{"compound": "Mn₂Co₂Al₇", "space_group": "C2/m, No. 12", "system": "(001) in-plane biaxial strain of +2%", "method": "r2SCAN meta-GGA", "magnetic moment per atom [μB/atom]": 0.61}